DFT results

* B2 CoAl [No. 221]: HISS density of states within about 0.4 eV of the Fermi level 0.204 states/eV per atom
* Cd$_4$HgS$_3$Te$_2$ [No. 8], neutral Vac$_{S}$ defect (site 1 of 3), 30-atom supercell, elemental reference states: GGA-PBEsol formation energy 2.6 eV
* GaAl$_6$N$_3$P$_4$ [No. 160], neutral Vac$_{Al}$ defect (site 5 of 6), supercell size: 42 atoms: r²SCAN (remark: doubtful) net spin moment of the cell 0.349 μB, largest spin moment on one atom 0.056 μB
* Cu$_4$MnSi$_2$S$_7$ [No. 1], neutral Vac$_{S}$ defect (site 4 of 4), supercell size: 28 atoms: r²SCAN net spin moment of the cell 10 μB, largest spin moment on one atom 4.389 μB
* TaVRuAl(110) [No. 216], film thickness 8.7 Å: DFT-LDA (remark: doubtful: it includes the strain energy of another functional's geometry) surface energy 2.6 J/m²
* MnReAl [No. 107]: r²SCAN density of states within about 0.4 eV of the Fermi level 0.566 states/eV per atom, energy of mixing from Mn2Al and Re2Al in the I4/mmm structure -0.081 meV/atom
* Cs$_2$PtH$_4$ [No. 136]: vdW-DF3-opt1 (remark: doubtful: it includes the strain energy of another functional's geometry) formation energy -0.5 eV per atom
* La$_3$Pt$_2$NiSn$_3$(10$\bar{1}$0) [No. 189], film thickness 19.7 Å: r2SCAN+rVV10 density of states within about 0.2 eV of the Fermi level 0.400 states/eV per atom
* Nb$_5$Te$_4$ [No. 87], Mg$_{Nb}$ defect (7-fold site), substitution level 1/15: r²SCAN substitution energy -0.8 eV
* Pd$_3$AgCu$_4$In$_4$ [No. 156]: SevenNet-0 (machine-learned potential) formation energy -0.2 eV per atom
* In$_2$Se$_3$S$_2$ [No. 8]: SevenNet-l3i5+D3(BJ) (machine-learned potential) highest zone-centre vibration of the computed cell 276.4 cm⁻¹
* Zr$_4$RuRh [No. 123]: GGA-PBEsol computed band gap 0.0 eV
* ziesite (Cu$_2$V$_2$O$_7$): HSEsol (remark: not the ground state) magnetic moment 0.2 μB per atom
* RuNi3Al4 [Cmmm], Co substituting for Ru, 1 in 4: r²SCAN density of states within about 0.4 eV of the Fermi level 0.468 states/eV per atom
* BaAg4As2 [P42/mnm]: MGGAC density of states within about 0.4 eV of the Fermi level 0.172 states/eV per atom
* In$_5$NP$_2$As$_2$(010) [No. 8], film thickness 8.2 Å: SevenNet-l3i5 (machine-learned potential) surface energy 0.5 J/m²